First-principles data

PdTeSe (P-3m1) was studied in vdW-DF, where its density of states within about 0.4 eV of the Fermi level equals 0.461 states/eV per atom.